| crystal | case | theory | remark | average O–host bond length in the topmost atomic layer [Å] | mean O–host bond length d_avg at a site in the third atomic layer [Å] | d̄_O-host, fourth atomic layer [Å] |
|---|---|---|---|---|---|---|
| clean (110) surface of GaAs | neutral O atom on As's site, 1.35 nm² simulation cell | r2SCAN+rVV10 | includes a rearrangement of the surface | 1.98 | 1.99 | 2.00 |